Calculated properties

crystal & case & method & remark & top zone-centre optical mode [cm-1] \\
\hline
hcp elemental ruthenium & at a pressure of 3 GPa & GFN1-xTB (tight binding) & without LO-TO splitting & 210 \\